Calculated properties

Compound, Space group, System, Method, Result
YAlB4, Cmmm, -, DFT (r2SCAN), volume 10.2 Å³/atom
tetragonal Lu3GaSe2, I4/mmm, -, DFT (r2SCAN), volume 23.2 Å³/atom
LaNiSbO6, P312, start: r²SCAN, GW (G0W0 from r2SCAN), calculated band gap 2.90 eV
CaMg4HgSi, P4/mmm, -, DFT (r2SCAN), width of the hyperbolic range of photon energy 0.00 eV; chroma C* 11; lightness L* 78; redness a* 7; yellowness b* -8; least plasma energy over polarisations 3.91 eV
ScTiOs2, Fm-3m, (100) surface, DFT (PBEsol), surface energy 2.97 J/m2
CuPdTe2, P-3m1, -, DFT (PBEsol), bulk modulus 102 GPa
cubic BeCl2, Pa-3, (210) slab, DFT (r2SCAN), surface energy 0.25 J/m2
Ge9Si, Imm2, -, DFT (r2SCAN), volume 22.5 Å³/atom
orthorhombic CmTiMoO6, Pna21, -, "r2SCAN+U, with HSE06's ε∞", "highest vibration at Γ, with the longitudinal shift 838 cm⁻¹; largest principal refractive index 2.42"
orthorhombic CuNbMoTe4, Pbcm, "temperature: 300, mass of: Cu, mass: 250.0", "Boltzmann equation in r2SCAN, with Cu's mass set to 250", "mean lattice thermal conductivity at 300 K by the Boltzmann equation in r2SCAN, with one element's mass changed 4.53 W/(m K); lattice thermal conductivity in its best direction at 300 K by the Boltzmann equation in r2SCAN, with one element's mass changed 5.33 W/(m K); lattice thermal conductivity in its worst direction at 300 K by the Boltzmann equation in r2SCAN, with one element's mass changed 3.02 W/(m K); ratio of the best direction's lattice thermal conductivity to the worst's at 300 K by the Boltzmann equation in r2SCAN, with one element's mass changed 1.77; mean lattice thermal conductivity with one isotope of each element at 300 K by the Boltzmann equation in r2SCAN, with one element's mass changed 4.60 W/(m K); mean width of the phonons, as a share of their frequency, at 300 K by the Boltzmann equation in r2SCAN, with one element's mass changed 1.05 %"
ZrW2N4, Cc, temperature: 300, DFT (r2SCAN), lattice thermal conductivity along c at 300 K by the Boltzmann equation in r2SCAN 34.59 W/(m K)
triclinic CsGaSi7Te12, P1, temperature: 300, "Boltzmann equation in PET-MAD, on a structure that the potential relaxed and DFT didn't", "mean lattice thermal conductivity at 300 K by the Boltzmann equation in a learned potential 0.22 W/(m K); lattice thermal conductivity in its best direction at 300 K by the Boltzmann equation in a learned potential 0.24 W/(m K); lattice thermal conductivity in its worst direction at 300 K by the Boltzmann equation in a learned potential 0.20 W/(m K); ratio of the best direction's lattice thermal conductivity to the worst's at 300 K by the Boltzmann equation in a learned potential 1.22; mean lattice thermal conductivity with one isotope of each element at 300 K by the Boltzmann equation in a learned potential 0.22 W/(m K); mean width of the phonons, as a share of their frequency, at 300 K by the Boltzmann equation in a learned potential 4.24 %"
monoclinic Ag2MgGeTe4, Pc, -, hybrid DFT (HSE06), net magnetic moment 0.00 μB/atom
orthorhombic Li2MnF4, Pmmn, -, r2SCAN+U, formation energy -2.98 eV/atom
hexagonal CaTiO2, P-6m2, -, r2SCAN+U, net magnetic moment 0.00 μB/atom
Tl2Zn3Te4, Ibam, -, hybrid DFT (HSE06), calculated least direct gap 0.99 eV
orthorhombic RbIrTaO6, Imm2, -, DFT (r2SCAN), shear modulus 73 GPa; Young's modulus 180 GPa
tetragonal Zr9N8, I4/mmm, -, DFT (r2SCAN), density 7.13 g/cm³; cohesive energy 7.10 eV/atom; states at Fermi level 0.409 per eV per atom
rhombohedral CuFe2O4H, R-3m, -, r2SCAN+rVV10, density 4.98 g/cm³; energy above competing phases 69 meV/atom; cohesive energy 4.78 eV/atom
hexagonal LuTa7O19, P-6c2, -, DFT (r2SCAN), bulk modulus 202 GPa
orthorhombic ordered GeSb0.5As1.5, Pbam, -, r2SCAN+rVV10, shear modulus 19 GPa; Young's modulus 47 GPa
rhombohedral Ca3Hf5N8, R-3m, -, DFT (r2SCAN), formation energy -1.83 eV/atom
monoclinic Na2S3, Cm, -, r2SCAN+rVV10, net magnetic moment 0.00 μB/atom
monoclinic Ti2Nb3Co4CuGe5, C2, -, Boltzmann equation in r2SCAN, "share of the lattice thermal conductivity that is tunnelling between modes at 300 K by the Boltzmann equation in r2SCAN 1.62 %; ratio of the best direction's lattice thermal conductivity to the worst's at 300 K by the Boltzmann equation in r2SCAN 1.15; lattice thermal conductivity in its worst direction at 300 K by the Boltzmann equation in r2SCAN 16.92 W/(m K); mean width of the phonons, as a share of their frequency, at 300 K by the Boltzmann equation in r2SCAN 0.36 %; mean lattice thermal conductivity in r2SCAN at 300 K 18.1 W/(m K)"